PBEsol gives a film with its surfaces parallel to the (010) planes of Sc6Zn5Sn (thickness ≈ 7 Å, indexed as {110} in the underlying cubic cell, Lu substituted for the outermost Sc) an average nearest-neighbor distance ⟨dNN⟩ of 2.863 angstrom, a thickness between the outermost atoms of 5.140 angstrom and a nearest-neighbor distance between a substituted site and the rest of the film of 2.885 angstrom.
PET-MAD-S 1.6 (machine-learned potential) gives ScZr4N4 (space group I4/m, No. 87) (remark: without LO-TO splitting) a highest Γ-point phonon frequency of 555 1/cm.